DFT results

DFT (r2SCAN) gives Pb2SnSSe2 in P-3m1 (remark: doubtful: the gap is so narrow that the bands may be inverted) an electron effective mass of 0.12 electron masses.